Simulation summary

* a-Ga₂O₃, Ga atom (bonded to 5 O; to 4 O without the defect; 3.53 Å from the defect) at an O vacancy (charge +2; the missing O was bonded to 3 Ga; nearest metals Ga at 2.6 Å, Ga at 2.8 Å, Ga at 2.8 Å, Ga at 3.0 Å and Ga at 3.2 Å): r2SCAN (remark: such values missed their lab check; a learned potential made the glass) ⁷¹Ga quadrupole coupling C_Q (eQV_zz/h) 14.3 MHz, asymmetry parameter of the nuclear quadrupole interaction 0.43
* gaseous BH(NH2)2⁺, doublet, cation of: diaminoborane: ωB97X-D3(BJ) zero-point vibrational energy 1.798 eV, lowest vibrational frequency in the harmonic approximation 374 cm-1, ω_max (harmonic) 3612 cm-1
* the gas-phase reaction Ru(PhEt)(chd) → Ru(chd) + PhEt, PhEt: ethylbenzene, chd: 1,3-cyclohexadiene: a collision-limit estimate on PBE0-D3(BJ) with Lindemann falloff (remark: not checked against measurements) log10 of the upper limit to the rate constant in s⁻¹ at 300 °C in 100 Pa of N₂ -7.5
* HCO(a) → CH(a) + O(a) on the W(110) facet: harmonic transition-state theory on r2SCAN+rVV10//rev-vdW-DF2 (remark: the same calculation in rev-vdW-DF2 missed its lab check on barriers) log₁₀ of the forward rate constant kf (s⁻¹) at 200 °C 11.4, log₁₀ of the forward rate constant kf (s⁻¹) at 300 °C 11.7, log₁₀ of the forward rate constant kf (s⁻¹) at 400 °C 12.0, log10 of the reverse reaction rate per site in s⁻¹ at unit coverages and 300 °C -8.0
* H₃PO₄ attack on an In(OH)₂(H₂O)-OIn(OH)₂(H₂O) cluster representing In₂O₃ with In–O bond rupture in aqueous medium, 3 additional explicit waters, etchant concentration 1 mol/L, via initial coordination of the entering group to the metal: r2SCAN-D4/SMD//B3LYP-D4 (remark: this method missed its lab check; includes the metal's uptake of water; the metal may hold too few waters; forms with a further bridge, which can be much lower, were left out) free energy of the In–O bond-breaking transition state TS4 relative to the isolated reactants at 25 °C -84.1 kJ/mol, relative Gibbs energy of the post-reaction complex (25 °C, separated reactants as zero) -86.9 kJ/mol
* cubic InAs [F4̄3m], substitutional S impurity at the As site, q = +1, defect density 1×10²⁰ cm⁻³, without phonon-carrier scattering: HSE06 (partly with r2SCAN force constants) + T-matrix and Boltzmann transport (remark: the same calculation in r2SCAN missed its lab check on dopants that give free carriers; the defect's scattering is probably a little low) κ_lat at 300 K with boundary scattering (L = 20 nm) 3.23 W/mK, κ_lat at 300 K with boundary scattering (L = 100 nm) 7.21 W/mK, κ_lat at 300 K with boundary scattering (L = 1000 nm) 15.1 W/mK
* Si substituting for Al at the coincidence interface of Al-terminated θ-CuAl2(001) with two sheets of graphene, one solute atom per 1.08 nm², matched at 3:20 surface cells, rotated by 15°, graphene strained by 3.5% and -0.4%: rev-vdW-DF2 (remark: not checked against measurements; an idealized interface, with no sites tried inside the graphene) min E_seg vs. substitutional solute in bulk CuAl₂ (E_seg < 0: segregation favored) -0.15 eV
* the aqueous cleavage of the Si-O bond of Si(OH)F2-OSiH3 (a cluster model of SiO2) by HCl, 3 further explicit waters, etchant at 1 mol/L, its parts already together, associative path: r2SCAN-D4/SMD//B3LYP-D4 (remark: this method missed its lab check) complexation free energy at 25 °C (reactant complex minus separated reactants) 14.4 kJ/mol, ΔG‡(TS1) vs. separated reactants (Si–Cl formation, 25 °C) 51.6 kJ/mol, G(adduct intermediate) − G(separated reactants) at 25 °C 47.9 kJ/mol, ΔG(TS2, Si–O cleavage + H transfer) vs. separated reactants at 25 °C 89.0 kJ/mol, relative Gibbs energy of the post-reaction complex (25 °C, separated reactants as zero) 54.1 kJ/mol
* gas-phase silylation IrCp(CO)2 + SiH4 → Ir(SiH3)(CO)2 + CpH: transition-state theory with Eckart tunneling on PW6B95-D3(BJ)//ωB97X-D3(BJ) (remark: not checked against measurements; a lower saddle may exist) base-10 logarithm of the limiting high-pressure rate constant k∞ in cm³ molecule⁻¹ s⁻¹ at 100 °C -31.7, base-10 logarithm of the limiting high-pressure rate constant k∞ in cm³ molecule⁻¹ s⁻¹ at 200 °C -27.8, base-10 logarithm of the limiting high-pressure rate constant k∞ in cm³ molecule⁻¹ s⁻¹ at 300 °C -25.3, base-10 logarithm of the limiting high-pressure rate constant k∞ in cm³ molecule⁻¹ s⁻¹ at 400 °C -23.5
* quartz (SiO₂) [P3₂21], C–H complex (C_Si–Hᵢ), charge -1, atom: O with 1 Si at 1.55 Å, 1.7 Å from the defect: r2SCAN ground-state Bader charge of O -1.54 e, change in O Bader charge relative to the perfect crystal 0.08 e
* the gas-phase dissociative ionization e⁻ + NH2OH → HONH + H⁺ + 2 e⁻, parent molecule: hydroxylamine: PBE0-D3(BJ)//ωB97X-D3(BJ) thermochemical reaction threshold ΔE(0 K) 17.04 eV
* amorphous gallium-zinc oxide (5:1 Ga:Zn), Ga atom (bonded to 4 O; 3.39 Å from the defect) at interstitial H (charge -1; as H on metal; nearest metals Ga at 1.7 Å, Ga at 2.0 Å, Ga at 2.5 Å, Zn at 2.9 Å and Ga at 3.1 Å): LAK on r2SCAN geometries (remark: such values missed their lab check; a learned potential made the glass; usually not the lowest form at this charge) ⁷¹Ga quadrupole coupling C_Q (eQV_zz/h) -15.8 MHz